Compound	Symmetry	System	Method	Remark	Result
diffusion of the pair of substitutional Sb and a vacancy on Si sites along the Σ3 (111)[1-10] symmetric tilt grain boundary in fluorite NiSi2	-	-	RPBE	not checked against measurements	migration energy barrier in the [1-10] direction 1.82 eV; migration energy barrier in the [11-2] direction 1.82 eV; migration barrier along the easiest direction, referenced to bulk 0.46 eV; migration barrier in the easiest direction minus the bulk's, plus the segregation energy 0.04 eV
MoSi2	I4/mmm	Ir migration by the interstitial mechanism	DFT (r2SCAN)	not checked against measurements	migration barrier within the (001) plane 3.32 eV; upper bound on the barrier to 3D long-range migration, E_m 3.90 eV
tetragonal TiAlN2	I4_1/amd	migration of the Fe interstitial, ordered alloy	PBEsol on r2SCAN geometries	not checked against measurements	diffusion barrier along [100] 0.89 eV; barrier to long-range 3D migration 1.03 eV; dissolution energy of Fe at the rate-limiting saddle point (reference: bulk iron) 7.48 eV
TiSi2	Fddd	Cr migration by the interstitial mechanism, axes a < b < c	optB86b-vdW on r2SCAN geometries	not checked against measurements; a lower path may be missing	diffusion barrier along [1-10] 0.55 eV; barrier to long-range 3D migration 0.64 eV; dissolution energy of Cr at the rate-limiting saddle point (reference: bulk chromium) 3.21 eV
TaB2	P6/mmm	Ni migration by the interstitial mechanism	HSE06 on r2SCAN geometries	not checked against measurements; a lower path may be missing; a hybrid on so coarse a k-mesh is unreliable in a metal	migration barrier within the (001) plane 3.23 eV
rutile GeO2	P4_2/mnm	Ge-vacancy-assisted migration of Ge-site Zr, path: the lowest for long-range travel along one line, charge -4	hybrid DFT (HSE06)	not checked against measurements	migration barrier E_m 3.32 eV
CoSi2	Fm-3m	Cr migration by the interstitial mechanism	optB86b-vdW on r2SCAN geometries	not checked against measurements	barrier to long-range 3D migration 3.11 eV; dissolution energy of Cr at the rate-limiting saddle point (reference: bulk chromium) 2.72 eV
hexagonal Ti5Si3	P6_3/mcm	vacancy-mediated migration of Rh, occupying the Ti lattice site, associated with a missing Ti atom	DFT (r2SCAN)	not checked against measurements; activation energies built on it missed their lab check	diffusion barrier along [001] 2.82 eV; upper bound on the barrier to 3D long-range migration, E_m 3.48 eV; energy of the highest solute–vacancy exchange transition state above the lowest-energy solute–vacancy pair 2.82 eV
diffusion of the Al vacancy along the coincidence interface of Al3Sc(111) with N-terminated wurtzite AlN(000-1)	-	lattices matched 4:13 by surface cells, in-plane rotation 13.9°, AlN lattice strained to fit by 3.2% and 3.2%	DFT (PBEsol)	the same calculation in r2SCAN missed its lab check; an idealized interface	migration energy barrier in the [10-1] direction 0.94 eV; migration energy barrier in the [-12-1] direction 0.98 eV; migration barrier along the easiest direction, referenced to bulk -0.05 eV; migration barrier in the easiest direction minus the bulk's, plus the segregation energy -0.81 eV
hexagonal Pd2Si	P-62m	vacancy-mediated migration of Ir, occupying the Pd lattice site, associated with a missing Pd atom	DFT (r2SCAN)	not checked against measurements; activation energies built on it missed their lab check	diffusion barrier along [001] 1.46 eV; upper bound on the barrier to 3D long-range migration, E_m 1.70 eV; energy of the highest solute–vacancy exchange transition state above the lowest-energy solute–vacancy pair 1.46 eV
cubic RuAl	Pm-3m	vacancy-mediated migration of In, occupying the Al lattice site, associated with a missing Al atom	DFT (r2SCAN)	not checked against measurements; a structure wasn't relaxed in its final electronic state; an upper bound; activation energies built on it missed their lab check	barrier to long-range 3D migration 3.63 eV; energy of the highest solute–vacancy exchange transition state above the lowest-energy solute–vacancy pair 3.55 eV
cubic RuSi	Pm-3m	migration of the Cr interstitial	RPBE on r2SCAN geometries	not checked against measurements; too small to resolve in some methods	barrier to long-range 3D migration 0.12 eV; migration barrier for purely interstitial diffusion, without occupying a host lattice site 0.12 eV
C-type Y2O3	-	migration of the Ag interstitial, path: the lowest for long-range travel, charge +1	hybrid DFT (HSE06)	not checked against measurements	migration barrier E_m 0.54 eV
diffusion of the interstitial N along the (211) twin boundary in C11b WSi2	-	-	DFT (PBEsol)	not checked against measurements	migration energy barrier in the [1-20] direction 1.11 eV; migration energy barrier in the [21-5] direction 1.11 eV; migration barrier along the easiest direction, referenced to bulk 0.25 eV; migration barrier in the easiest direction minus the bulk's, plus the segregation energy -1.53 eV
cubic ZrC	Fm-3m	vacancy-mediated migration of Ni, occupying the Zr lattice site, associated with a missing Zr atom	HSE06 on r2SCAN geometries	not checked against measurements; a lower path may be missing; a hybrid on so coarse a k-mesh is unreliable in a metal; activation energies built on it missed their lab check	barrier to long-range 3D migration 5.54 eV
hexagonal WC	P-6m2	migration of the Be interstitial	optB86b-vdW on r2SCAN geometries	not checked against measurements	migration barrier within the (001) plane 5.15 eV; upper bound on the barrier to 3D long-range migration, E_m 6.57 eV; dissolution energy of Be at the rate-limiting saddle point (reference: bulk beryllium) 5.91 eV
Ag	Fm-3m	Ga migration by the vacancy mechanism, path: the lowest for long-range travel, on Ag's site, paired with a vacancy of Ag	DFT (r2SCAN)	-	migration barrier E_m 0.50 eV
W2C	P-31m	Mn migration by the vacancy mechanism, on W's site, paired with a vacancy of W	optB86b-vdW on r2SCAN geometries	not checked against measurements; a lower path may be missing; activation energies built on it missed their lab check	diffusion barrier along [001] 2.56 eV; upper bound on the barrier to 3D long-range migration, E_m 2.62 eV; energy of the highest solute–vacancy exchange transition state above the lowest-energy solute–vacancy pair 1.68 eV
TaN	P-6m2	Be migration by the vacancy mechanism, on Ta's site, paired with a vacancy of Ta	PBEsol on r2SCAN geometries	not checked against measurements; a structure wasn't relaxed in its final electronic state; activation energies built on it missed their lab check	diffusion barrier along [001] 2.89 eV; upper bound on the barrier to 3D long-range migration, E_m 3.43 eV; energy of the highest solute–vacancy exchange transition state above the lowest-energy solute–vacancy pair 2.89 eV
zircon-type HfSiO4	-	migration of the S interstitial, path: the lowest for long-range travel along one line, charge +2	hybrid DFT (HSE06)	not checked against measurements	migration barrier E_m 1.65 eV; volume of migration, defined as +∂E_m/∂p 3.2 Å3; strain derivative of the migration barrier for biaxial strain in the (001) plane (tensile positive) -199 meV/%; minimum strain derivative of the migration barrier over orientations, uniaxial stress along [100] (tensile strain positive) -104 meV/%; maximum strain derivative of the migration barrier over orientations, uniaxial stress along [100] (tensile strain positive) -86 meV/%
hexagonal VN	P-6m2	migration of the Sn interstitial	DFT (r2SCAN)	not checked against measurements	migration barrier within the (001) plane 2.09 eV; dissolution energy of Sn at the rate-limiting saddle point (reference: bulk tin) 17.91 eV
hexagonal ZrB2	P6/mmm	vacancy-mediated migration of K, occupying the Zr lattice site, associated with a missing Zr atom	optB86b-vdW on r2SCAN geometries	not checked against measurements; activation energies built on it missed their lab check	migration barrier within the (001) plane 4.94 eV; upper bound on the barrier to 3D long-range migration, E_m 8.15 eV; energy of the highest solute–vacancy exchange transition state above the lowest-energy solute–vacancy pair 1.73 eV
cubic NbC	Fm-3m	migration of the Ga interstitial	DFT (r2SCAN)	not checked against measurements	barrier to long-range 3D migration 2.55 eV; dissolution energy of Ga at the rate-limiting saddle point (reference: bulk gallium) 10.11 eV; energy of the true interstitial relative to the lowest-energy configuration, in which it occupies a host site 0.22 eV; migration barrier for purely interstitial diffusion, without occupying a host lattice site 2.33 eV
diffusion of the pair of substitutional S and a vacancy on Cu sites along the Σ5 (310)[001] symmetric tilt grain boundary in θ-CuAl2	-	-	DFT (r2SCAN)	not checked against measurements; the defect's lowest form includes an antisite, and might come apart; a path might leave an antisite behind; a lower path may exist	migration energy barrier in the [1-30] direction 2.78 eV; migration barrier along the easiest direction, referenced to bulk 0.15 eV; migration barrier in the easiest direction minus the bulk's, plus the segregation energy -0.64 eV
RhSi	Pnma	In migration by the interstitial mechanism, axes b < a < c	PBEsol on r2SCAN geometries	not checked against measurements	diffusion barrier along [010] 2.13 eV; barrier to long-range 3D migration 2.20 eV; dissolution energy of In at the rate-limiting saddle point (reference: bulk indium) 5.99 eV
trigonal Ni2Al3	P-3m1	vacancy-mediated migration of Ir, occupying the Ni lattice site, associated with a missing Ni atom	PBEsol on r2SCAN geometries	not checked against measurements; activation energies built on it missed their lab check	migration barrier within the (001) plane 3.05 eV; upper bound on the barrier to 3D long-range migration, E_m 3.13 eV; energy of the highest solute–vacancy exchange transition state above the lowest-energy solute–vacancy pair 3.13 eV
zinc-blende GaP	F-43m	Co migration by the interstitial mechanism, path: the lowest for long-range travel, charge +1	DFT (r2SCAN)	not checked against measurements	migration barrier E_m 0.59 eV
theta-Al2O3	C2/m	Al-vacancy-assisted migration of Al-site Fe, path: the lowest for long-range travel along one line, charge -3	hybrid DFT (HSE06)	not checked against measurements	migration barrier E_m 2.49 eV
hexagonal Ti2AlC	P6_3/mmc	migration of the W interstitial	PBEsol on r2SCAN geometries	not checked against measurements; a lower, disordered structure isn't counted; a lower path may be missing	migration barrier within the (001) plane 0.45 eV; upper bound on the barrier to 3D long-range migration, E_m 6.47 eV; dissolution energy of W at the rate-limiting saddle point (reference: bulk tungsten) 3.04 eV; migration barrier for purely interstitial diffusion, without occupying a host lattice site 0.29 eV
diffusion of the pair of substitutional Cl and a vacancy on N sites in bulk rock-salt TiN	-	-	RPBE	not checked against measurements	migration activation energy 3.32 eV
hexagonal Ti2AlN	P6_3/mmc	vacancy-mediated migration of Au, occupying the Al lattice site, associated with a missing Al atom	PBEsol on r2SCAN geometries	not checked against measurements; activation energies built on it missed their lab check	migration barrier within the (001) plane 0.80 eV; energy of the highest solute–vacancy exchange transition state above the lowest-energy solute–vacancy pair 0.67 eV
cubic HfC	Fm-3m	migration of the Fe interstitial	PBEsol on r2SCAN geometries	not checked against measurements	barrier to long-range 3D migration 0.99 eV; dissolution energy of Fe at the rate-limiting saddle point (reference: bulk iron) 7.12 eV